a CuInP2S6 monolayer (CuInP2S6-type) (at -1% biaxial strain, in a form with the mobile ion in the middle plane, moved towards the other metal, on the polar form's lattice) was studied in LDA (remark: not checked against measurements), where its energy relative to the polar form equals 189.61 meV per 10-atom cell. Within r2SCAN+rVV10, a CuInP2S6-type monolayer of CuInP2Se6 (in a form with no polar shift, on the polar form's lattice) (remark: not checked against measurements) is found to have an energy relative to the polar form of 115.21 meV per 10-atom cell.